Simulation summary

orthorhombic Y$_{2}$PdNiAl$_{4}$ (Amm2, no. 38) / AM05 / density of electronic states g(E) within roughly 0.2 eV on either side of the Fermi level: 0.451 states/eV per atom